Within HSE06 on r²SCAN geometries, an O atom (bonded to 3 In and 1 Zn; 3.10 Å from the defect) at an O vacancy (charge +2; the missing O was bonded to 4 In; nearest metals In at 2.1 Å, In at 2.2 Å, In at 2.3 Å, In at 2.3 Å and In at 3.4 Å) in amorphous In-Zn oxide (In:Zn = 5:1) (remark: such values missed their lab check; a learned potential made the glass; includes a lasting rearrangement of the glass) is found to have a quadrupole coupling C_Q of ¹⁷O of 6.20 MHz.
Within HSE06 on r²SCAN geometries, an O atom (bonded to 2 In and 2 Zn; 3.92 Å from the defect) at interstitial H (charge -1; as a hydroxyl; nearest metals Zn at 2.5 Å, In at 2.9 Å, Ga at 3.3 Å, Ga at 3.4 Å and Zn at 3.6 Å) in low-density non-crystalline InGaZnO₄ (mass density 4.75 g/cm³) (remark: such values missed their lab check; a learned potential made the glass; it may ionize in a larger cell; metals trap two of the electrons, and in HSE06 such forms are almost never as stable as charge +1) is found to have a quadrupole coupling C_Q of ¹⁷O of -2.76 MHz.
Within HSE06 on r²SCAN geometries, an O atom (bonded to 3 In; 2.88 Å from the defect) at interstitial H (charge -1; as a hydroxyl; nearest metals In at 2.6 Å, In at 2.7 Å, In at 2.8 Å, In at 2.8 Å and In at 3.1 Å) in amorphous In2O3 (remark: such values missed their lab check; a learned potential made the glass; it may ionize in a larger cell; metals trap two of the electrons, and in HSE06 such forms are almost never as stable as charge +1; includes a lasting rearrangement of the glass) is found to have a quadrupole coupling C_Q of ¹⁷O of 5.66 MHz.
Within HSE06 on r²SCAN geometries, an O atom (bonded to 2 In and 1 Ga; 3.62 Å from the defect) at an O vacancy (charge +2; the missing O was bonded to 1 In, 1 Ga and 1 Zn; nearest metals In at 2.8 Å, Zn at 2.9 Å, Ga at 3.1 Å, In at 3.3 Å and Ga at 3.5 Å) in amorphous In-Ga-Zn oxide (In:Ga:Zn = 2:3:1) (remark: such values missed their lab check; a learned potential made the glass; includes a lasting rearrangement of the glass) is found to have a quadrupole coupling C_Q of ¹⁷O of 5.41 MHz.
Within r²SCAN with semicore states, an O atom (bonded to 2 In and 1 Ga at 1.80 to 2.16 Å) in amorphous indium gallium zinc oxide with an atomic ratio of In:Ga:Zn = 2:1:1 (defect-free, quenched sample 5) (remark: such values missed their lab check; a learned potential made the glass) is found to have a quadrupole coupling C_Q of ¹⁷O of -3.58 MHz.
An O atom (bonded to 3 In and 1 Ga at 1.86 to 2.26 Å) in amorphous indium-gallium oxide (3:1 In:Ga) (defect-free, quenched sample 2) was studied in HSE06 on r²SCAN geometries (remark: such values missed their lab check; a learned potential made the glass), where its quadrupole coupling C_Q of ¹⁷O equals -2.36 MHz.
An O atom (bonded to 4 Zn at 1.96 to 2.08 Å) in amorphous indium-zinc oxide (1:5 In:Zn) (defect-free, quenched sample 2) was studied in r²SCAN (remark: such values missed their lab check; a learned potential made the glass; the sign means little, as η is near 1), where its quadrupole coupling C_Q of ¹⁷O equals 2.15 MHz and its field-gradient asymmetry η equals 0.97.
An O atom (bonded to 2 In and 1 Ga; 3.33 Å from the defect) at an O vacancy (charge +2; the missing O was bonded to 1 In and 2 Ga; nearest metals Ga at 2.6 Å, In at 2.7 Å, Ga at 3.1 Å, Ga at 3.3 Å and Zn at 3.4 Å) in amorphous indium gallium zinc oxide with an atomic ratio of In:Ga:Zn = 1:4:1 was studied in r²SCAN (remark: such values missed their lab check; a learned potential made the glass; includes a lasting rearrangement of the glass), where its quadrupole coupling C_Q of ¹⁷O equals 5.96 MHz and its field-gradient asymmetry η equals 0.55.
An O atom (bonded to 3 In and 1 Ga; 2.60 Å from the defect) at an O vacancy holding one H (charge -1; as H on metal; the missing O was bonded to 3 In and 1 Ga; nearest metals Ga at 1.4 Å, In at 2.0 Å, In at 2.5 Å, In at 3.6 Å and Ga at 3.9 Å) in amorphous indium gallium zinc oxide with an atomic ratio of In:Ga:Zn = 3:1:1 was studied in HSE06 on r²SCAN geometries (remark: such values missed their lab check; a learned potential made the glass; metals trap two of the electrons, and in HSE06 such forms are almost never as stable as charge +1), where its quadrupole coupling C_Q of ¹⁷O equals -2.97 MHz.
An O atom (bonded to 3 In; 3.83 Å from the defect) at interstitial H (charge -1; as a hydroxyl; nearest metals Zn at 2.4 Å, Ga at 2.5 Å, Ga at 2.6 Å, In at 2.8 Å and Ga at 2.8 Å) in amorphous In-Ga-Zn oxide (In:Ga:Zn = 2:1:2) was studied in HSE06 on r²SCAN geometries (remark: such values missed their lab check; a learned potential made the glass; the structure isn't a minimum in HSE06; it may ionize in a larger cell; metals trap two of the electrons, and in HSE06 such forms are almost never as stable as charge +1; includes a lasting rearrangement of the glass), where its quadrupole coupling C_Q of ¹⁷O equals 4.55 MHz.
An O atom (bonded to 2 In and 1 Zn at 1.95 to 2.06 Å) in amorphous In-Ga-Zn oxide (In:Ga:Zn = 4:2:3) (defect-free, quenched sample 3) was studied in HSE06 on r²SCAN geometries (remark: such values missed their lab check; a learned potential made the glass), where its quadrupole coupling C_Q of ¹⁷O equals 5.50 MHz.
An O atom (bonded to 2 In, 1 Ga and 1 Zn; 3.37 Å from the defect) at an O vacancy (charge +2; the missing O was bonded to 1 In, 1 Ga and 1 Zn; nearest metals Zn at 2.4 Å, In at 2.9 Å, Ga at 3.2 Å, Ga at 3.3 Å and Ga at 3.4 Å) in amorphous In-Ga-Zn oxide (In:Ga:Zn = 1:3:2) was studied in LAK on r²SCAN geometries (remark: such values missed their lab check; a learned potential made the glass), where its quadrupole coupling C_Q of ¹⁷O equals 3.06 MHz.
An O atom (bonded to 3 In and 1 Zn; 3.63 Å from the defect) at interstitial H (charge -1; as H on metal; nearest metals Zn at 1.8 Å, In at 1.9 Å, Zn at 2.0 Å, Zn at 3.0 Å and In at 3.1 Å) in amorphous indium-zinc oxide (1:1 In:Zn) was studied in r²SCAN (remark: such values missed their lab check; a learned potential made the glass; it may ionize in a larger cell; usually not the lowest form at this charge), where its quadrupole coupling C_Q of ¹⁷O equals 1.87 MHz and its field-gradient asymmetry η equals 0.55.
Within r²SCAN with semicore states, an O atom (bonded to 2 Ga and 1 Zn at 1.86 to 1.93 Å) in amorphous gallium-zinc oxide (1:1 Ga:Zn) (defect-free, quenched sample 1) (remark: such values missed their lab check; a learned potential made the glass) is found to have a quadrupole coupling C_Q of ¹⁷O of 3.99 MHz.
Within LAK on r²SCAN geometries, an O atom (bonded to 2 In and 2 Zn; 2.90 Å from the defect) at interstitial H (charge -1; as a hydroxyl; nearest metals Zn at 2.3 Å, Zn at 2.5 Å, In at 2.6 Å, In at 2.6 Å and In at 2.9 Å) in amorphous indium gallium zinc oxide with an atomic ratio of In:Ga:Zn = 3:1:2 (remark: such values missed their lab check; a learned potential made the glass; it may ionize in a larger cell; metals trap two of the electrons, and in HSE06 such forms are almost never as stable as charge +1) is found to have a quadrupole coupling C_Q of ¹⁷O of -2.02 MHz.
Within HSE06 on r²SCAN geometries, an O atom (bonded to 2 Ga and 1 Zn; 2.14 Å from the defect) at interstitial H (charge -1; as a hydroxyl; nearest metals Ga at 2.5 Å, Ga at 2.6 Å, Ga at 2.6 Å, Ga at 2.7 Å and Ga at 2.8 Å) in amorphous gallium-zinc oxide (5:1 Ga:Zn) (remark: such values missed their lab check; a learned potential made the glass; metals trap two of the electrons, and in HSE06 such forms are almost never as stable as charge +1) is found to have a quadrupole coupling C_Q of ¹⁷O of 4.00 MHz.